At the ωB97M-V/C-PCM//B3LYP-D4 level, the aqueous cleavage of the Si-Si bond of SiF2-Si on an edge of a ten-atom cage cut from silicon and capped with H, as on a (100) face (a cluster model of silicon) by HF with H3O⁺ (3 further explicit waters, etchant at 1 mol/L, its parts already together, associative path) (remark: this method missed its lab check; no saddle was found, so a constrained structure stands in for it) shows a free energy of the Si–Si cleavage transition state TS2 at 25 °C relative to the reactants at infinite separation of 127.5 kJ mol⁻¹.
At the r²SCAN on HSE06 geometries level, fluorine substituting for oxygen complexed with silicon substituting for germanium in alpha-quartz GeO2 [P3_121] (charge 0, spin 1/2, about C1 symmetry, nucleus: O with 2 Ge at 1.74 to 1.78 Å, 1.78 Å from the atom with the most spin) (remark: this charge is never the stable one) shows a ¹⁷O quadrupolar coupling constant CQ of -6.57 MHz and a net spin within the atom's Voronoi cell of 0.125 electrons.
According to HSE06 ΔSCF on r²SCAN+rVV10 geometries, a surface C atom (bonded to 3 H, and to O of the adsorbate; 3.1 Å above the adsorbate-free surface's top heavy atom) beside reacted RuO4 (turned into CH3O4Ru (with CH3 from the slab, on Si)) on α-cristobalite SiO2(101) surface with 4.9 Si-CH3 groups per nm² (coverage 0.61 × 10¹⁴ cm⁻²) (remark: its lab check passed, but had no case like this; other products may be lower) has a C 1s BE (vs. E_vac of the adsorbate-free surface, one-point calibration to experiment) of 291.97 eV.
At the r²SCAN on HSE06 geometries level, a gold substitutional complexed with a gallium substitutional in diamond cubic Si (charge -1, spin 1/2, about Cs symmetry, nucleus: Ga with 3 Si at 2.39 Å and 1 Au at 2.65 Å, part of the defect, 3.89 Å from the atom with the most spin) (remark: the isotropic part lacks core polarization; in a test radical the isotropic part was over 25% off the all-electron value) shows a ⁶⁹Ga isotropic hyperfine coupling of -19.8 MHz and an axial hyperfine coupling constant b of ⁶⁹Ga (with A∥ = a + 2b) of -3.31 MHz.
At the B3LYP-D4/C-PCM level, the first intermediate in the aqueous cleavage of the Si-C bond of SiF3-CH2NH2 (a cluster model of a low-k film, as made or after a plasma) by F⁻ (3 further explicit waters, etchant at 1 mol/L, associative path; at this point: adduct) shows a distance between the central Si and the leaving C of 1.895 Å, a Si-O bond length (entering group) of 1.676 Å and an angle between the newly formed bond and the leaving-group bond of 123 °.
At the PBEsol ΔSCF on r²SCAN+rVV10 geometries level, an O atom (in C5H7O2; bonded to C, and to Y of the surface) of reacted acetylacetone (enol) (split into C5H7O2 (on Y) and H (on O)) on fluorinated bixbyite Y2O3(111) at a bridging F coverage of 3.1 nm⁻² (coverage 0.52 × 10¹⁴ cm⁻²) (remark: its lab check passed, but had no case like this; other products may be lower) shows an O 1s BE (vs. E_vac of the adsorbate-free surface, one-point calibration to experiment) of 536.33 eV and an O 1s binding energy shift relative to the substrate peak of 2.11 eV.
At the r²SCAN+rVV10//rev-vdW-DF2 level, the reaction Ru(cymene)(tmm)* → Ru(cyclo[C(C(CH3)2)CHCHC(CH3)CHCH])(tmm)* + H* on Ru(0001) precovered with 7.5 O per nm² (1.59 nm² cell, cymene: p-cymene, tmm: trimethylenemethane) (remark: the same calculation in rev-vdW-DF2 missed its lab check on clean surfaces' barriers; the barrier may be too high, as the path starts above the reactants' lowest state) shows an activation energy (Ea) relative to the adsorbed reactant state of 1.19 eV and a transition-state energy relative to that on the clean surface, both referenced to the gas phase of 1.37 eV.
At the binary-encounter-Bethe (BEB) theory on G0W0 levels//ωB97X-D3(BJ) level, gaseous RuF2(CO)2 (name: dicarbonyldifluororuthenium) (remark: not checked against measurements; a ground state's spin is unsure) shows a maximum total EI cross section of 13.4 Å² and an E(σ_max) for electron-impact ionization of 99 eV.
At the LC-ωPBE-D3(BJ)/SMD//B3LYP-D4 level, the aqueous cleavage of the Si-Si bond of Si(OH)-Si at a corner of a ten-atom cage cut from silicon and capped with H, as on a (111) face (a cluster model of silicon) by F⁻ with NH4⁺ (with 3 extra water molecules treated explicitly, 1 mol L⁻¹ preassembled etchant, via an associative pathway) (remark: this method missed its lab check; no saddle was found, so a constrained structure stands in for it) shows a free energy of the Si–Si cleavage transition state TS2 at 25 °C relative to the reactants at infinite separation of 82.9 kJ mol⁻¹.
According to r2SCAN, a Zn atom (bonded to 4 O at 1.90 to 2.04 Å) in non-crystalline In–Ga–Zn oxide with [In]:[Ga]:[Zn] = 2:1:3 (melt-quench model no. 3, without defects) (remark: such values missed their lab check; a learned potential made the glass) has a zinc-67 quadrupolar coupling C_Q of 22.5 MHz and an asymmetry parameter η of the electric field gradient tensor of 0.57.
According to r²SCAN+rVV10 on rev-vdW-DF2 geometries, an ordered monolayer of the phosphonic acid C6H6F9O3P (R-PO(OH)2 → RPO3H* + ½ H2, R = 1H,1H,2H,2H-perfluorohexyl) on clean silver (111) surface (packing density 3.47 molecules/nm², 1 per supercell) (remark: not checked against measurements) has an average reaction energy per adsorbate (uncoated surface and gas as reference, negative = favourable) of -1.85 eV and a work function Φ of the uncoated substrate of 4.57 eV.
According to r²SCAN with HSE06 band edges, a molybdenum interstitial in InAl3As4 [P-43m] (chemically ordered alloy, growth conditions giving the lowest formation energy, Δμ(Mo) = -0.12 eV with respect to elemental Mo) (remark: a lower state may be missing; an unsure finite-size correction; not checked against measurements) has a formation energy E_f of the defect with charge +3 for a Fermi level at the top of the valence band of 1.88 eV.
At the r²SCAN+rVV10 level, perovskite-structured SrZrO3 with 1 vacancy on the Sr sublattice and 1 on the O sublattice per 8 f.u. (Pm-symmetry configuration, lowest in energy of those found, stress σ = 0, pseudocubic directions with c ≥ b ≥ a) (remark: this method missed its lab check) shows a frequency of the soft mode polarized along a of 221 cm-1, a wavenumber of the soft transverse optical phonon polarised along b of 223 cm-1, a soft-mode frequency (E ∥ c) of 216 cm-1, a soft-mode fraction of the ionic dielectric constant along a of 0.11, a relative weight of the soft mode in the phonon part of the permittivity (E ∥ b) of 0.14 and a soft-mode fraction of the ionic dielectric constant along c of 0.24.
According to HSE06 (partly with r²SCAN force constants) + T-matrix and Boltzmann transport, hafnium substituting for boron in cubic BAs (q = -1, Hf relaxed off-site to a vacancy–interstitial-like geometry, no electron–phonon scattering, defect density 1e20 cm⁻³) (remark: the same calculation in r2SCAN missed its lab check on dopants that give free carriers; may not be converged in the phonon mesh; rough, as its electronic state depends on the k-points; rough, as a distortion around the defect is nearly unstable) has a κph at T = 200 K of 63.1 W/(m K), a κph at T = 400 K of 45.5 W/(m K) and a κph at T = 600 K of 38.8 W/(m K).
At the r²SCAN + Landauer transport level, Ni on Si sites of the (113) twin boundary in the C54 polymorph of TiSi2 (1.4 solute atoms per nm², with a the shortest axis and c the longest) (remark: this method missed its lab check on pure metals' clean boundaries; may not be converged) shows a solute-induced increase in specific grain boundary resistance of 0.15 fΩ m², a RA of 1.82 fΩ m², an electron reflection coefficient R (mean) of 52.3 % and an area-normalised Landauer conductance, G/A of 0.2867 ×10¹⁵ S/m².
According to HSE06 on r²SCAN geometries, an O atom (bonded to 2 In and 1 Zn; to 2 In and 2 Zn without the defect; 3.97 Å from the defect) at interstitial H (charge -1; as a hydroxyl; nearest metals Zn at 2.3 Å, In at 2.5 Å, Ga at 2.8 Å, In at 3.0 Å and Zn at 3.2 Å) in non-crystalline In–Ga–Zn oxide with [In]:[Ga]:[Zn] = 5:1:6 (remark: such values missed their lab check; a learned potential made the glass; it may ionize in a larger cell; metals trap two of the electrons, and in HSE06 such forms are almost never as stable as charge +1; includes a lasting rearrangement of the glass) has a nuclear quadrupole coupling constant C_Q of ¹⁷O of 4.33 MHz.
According to TASK on r²SCAN geometries, 4H-SiC:Mn (P63mc, [Mn] = 3.0×10²¹ cm⁻³, 6.25% of C sites) (periodic dopant array (neutral), hexagonal site, first shell 4 Si, lattice not relaxed for doping (undoped r2SCAN), Cs point group at the site, without SOC) (remark: not checked against measurements; another form is close in energy, and other methods may prefer it) has a mean energy of the minority-spin Mn d level in the conduction band above the valence band edge of 4.38 eV, an E − EV at the bottom of the minority-spin Mn d conduction-band level of 2.62 eV, a minority-spin Mn d CB-resonance top, E − E_VBM of 7.36 eV, an occupation of the minority-spin Mn d state in the CB of 0.0 % and a Mn character of the minority-spin Mn d resonance in the conduction band of 49 %.
According to rev-vdW-DF2 on r²SCAN+rVV10 geometries, one Ar atom in La2Si2O7 in the amorphous state (remark: not checked against measurements; a learned potential made the glass) has a solution energy at the most stable site (relative to the free gas, negative if bound, median of 5 cells) of 0.45 eV.
At the HSE06 on r²SCAN geometries level, an O atom (bonded to 2 Ga and 1 Zn; 3.71 Å from the defect) at an O vacancy holding one H (charge -1; as H on metal; the missing O was bonded to 3 Ga; nearest metals Ga at 1.8 Å, Ga at 1.8 Å, Ga at 1.9 Å, Zn at 3.6 Å and Ga at 3.6 Å) in a-Ga-Zn-O (cation ratio Ga:Zn = 5:1) (remark: such values missed their lab check; a learned potential made the glass; metals trap two of the electrons) shows a nuclear quadrupole coupling constant C_Q of ¹⁷O of 5.28 MHz.
At the LAK with a full core hole on r²SCAN geometries level, an O atom (neighbours Ga at 1.81 Å (which has 4 O), Ga at 1.96 Å (5 O), In at 2.08 Å (6 O)) in amorphous In-Ga oxide (In:Ga = 2:1) (defect-free, quenched sample 1, 1 eV broadening, energy scale calibrated to ZnO's measured peak) (remark: not checked against measurements; a learned potential made the glass) shows a maximum cross-section σ_max of the 1st of 2 O K-edge absorption peaks of 1.01 Mb and an O K-edge XAS peak cross-section (peak 2 of 2) of 0.86 Mb.
At the r2SCAN level, an O atom (neighbours In at 2.03 Å (which has 4 O), Ga at 2.12 Å (4 O), In at 2.15 Å (6 O), In at 2.28 Å (5 O); 2.33 Å from the defect) at an O vacancy holding one H (charge +1; as H on metal; the missing O was bonded to 1 In, 1 Ga and 1 Zn; nearest metals Ga at 1.8 Å, Zn at 1.9 Å, In at 2.3 Å, Ga at 3.2 Å and Ga at 3.5 Å) in non-crystalline In–Ga–Zn oxide with [In]:[Ga]:[Zn] = 3:2:1 (remark: not checked against measurements; a learned potential made the glass; without the cell's charged background, about 0.2 eV higher per unit of positive charge; with the core hole its sign may differ) shows an O 1s XPS binding energy shift (initial-state approximation) referenced to the mean of all O sites in the defect-free film of 0.74 eV and an O 1s binding energy shift without final-state effects, relative to the same atom in the absence of the defect of 1.07 eV.
At the HSE06 ΔSCF on r²SCAN+rVV10 geometries level, an O atom (bonded to Mo, and to Zn of the surface; one of 2 alike) of intact adsorbed MoO2Cl2 on bare zinc-blende ZnS(110) (coverage 0.82 × 10¹⁴ cm⁻²) (remark: not checked against measurements; less sure, as electrons probably drifted into a level that the hole pulls down) shows an O 1s XPS chemical shift referenced to the O atom bonded to Mo in the free MoO2Cl2 molecule of -1.57 eV.
According to ωB97M-V//r²SCAN+rVV10, the ligand transfer F* + B(OCH3)3 → OCH3* + BF(OCH3)2, which hands OCH3 to a top Hf atom (originally bonded to 5 F and 3 O) on fluorinated (-111) surface of monoclinic HfO2 with 18.3 F atoms per nm² (1.31 nm² supercell) (remark: r2SCAN+rVV10 missed its lab check on barriers; a higher saddle may lie on the way; other bonds change too; the barrier may be largely the molecule's release from another site; the starting site has a lower form; the surface is metastable, as it has a lower form) has an ETS − E_products(ads) of 0.60 eV.
According to PBE0-D3(BJ)//ωB97X-D3(BJ), the reactant complex of the gas-phase silylation ScCl3 + Si2Cl6 → Sc(SiCl3)Cl2 + SiCl4 (singlet) (remark: not checked against measurements) has an enthalpy at 298 K with respect to the infinitely separated reactants of -56.8 kJ mol⁻¹.
At the PBEsol level, Pt3/Rh(111) (most stable isomer not lying flat on the surface) shows a shortest Pt-Pt distance in the cluster of 2.46 Å, a shortest bond length to surface Rh of 2.52 Å, a cluster net charge from Bader analysis of -0.33 e, a cluster-projected net spin moment, Hirshfeld scheme of 0.0 μ_B and an adhesion energy from a single-point free-cluster reference at the supported geometry (positive if bound) of 7.34 eV.
According to PBEsol, polar o-ZrO2 (Pca21) with 12.5% Al on the cation sublattice in adjacent-site clusters and 3.12% compensating vacancies on the O sublattice (Zr28Al4O62 supercell, cell shape and volume relaxed to zero stress) (remark: not checked against measurements) has a theoretical Eg (counting any defect levels) of 3.52 eV.
At the r²SCAN-D4/SMD//B3LYP-D4 level, the aqueous cleavage of the Si-Si bond of Si(NH2)3-SiH3 (a cluster model of silicon-rich nitride) by F⁻ (with 3 extra explicit water molecules and 1 M etchant, via an associative route) (remark: this method missed its lab check; the change with temperature is unreliable) shows a log10 of the Eyring rate constant per bond (s⁻¹) at 80 °C and 1 M etchant of 3.1.
At the LAK on r²SCAN geometries level, a Ga atom (bonded to 4 O; 3.88 Å from the defect) at an O vacancy (charge 0; the missing O was bonded to 1 In, 1 Ga and 2 Zn; nearest metals Zn at 1.7 Å, In at 1.7 Å, Zn at 1.8 Å, Ga at 2.4 Å and Ga at 3.6 Å) in non-crystalline In–Ga–Zn oxide with [In]:[Ga]:[Zn] = 1:4:1 (remark: such values missed their lab check; a learned potential made the glass) shows a ⁷¹Ga C_Q of -3.7 MHz.
According to r²SCAN+rVV10 on rev-vdW-DF2 geometries, an ordered monolayer of the thiol C11H22S (R-SH → RS* + H*, R = undec-10-enyl, H* on a surface anion) on uncoated GaN(10-10) substrate (packing density 2.43 molecules/nm², 2 per supercell) (remark: not checked against measurements) has an average reaction energy per adsorbate (uncoated surface and gas as reference, negative = favourable) of -3.67 eV.
At the PBEsol on r²SCAN geometries level, phosphorus interstitial in amorphous Hf41Si11N48 (seeded in the largest open-volume sites and relaxed, site-averaged) (remark: not checked against measurements; a learned potential made the glass) shows a heat of solution relative to bulk P of -0.78 eV.
At the ωB97M-V/SMD//B3LYP-D4 level, the cleavage of the Hf–O bond by H2O2 (O–O bond retained) in water for the Hf(OH)3-OHf(OH)3 cluster model of HfO2 (1 M etchant, 3 more waters treated explicitly, bond from the metal to the incoming group forms first) (remark: this method missed its lab check; the change with temperature is unreliable; the metal has fewer neighbors than in many solids, so may react far more easily than its film; the metal may hold too few waters; ωB97M-V's barriers on metals are below measured ones; forms with a further bridge, which can be much lower, were left out) shows a log10 of the Eyring rate constant per bond (s⁻¹) at 80 °C and 1 M etchant of 3.9.
According to r2SCAN, an H interstitial near where pseudomorphic Al0.5Ga0.5N meets the (0001) face of GaN (2.7 Å into the GaN from interface 1, the Ga face, (0001), of GaN against Al0.5Ga0.5N, bonded to 1 N at charge +1, bonded to 3 Ga at charge -1, Fermi level at the VBM of GaN, against H2 molecules) (remark: one site in one model; not checked against measurements) has a formation energy for a defect charge of +1 of -0.09 eV and a formation energy for a defect charge of 0 of 2.93 eV.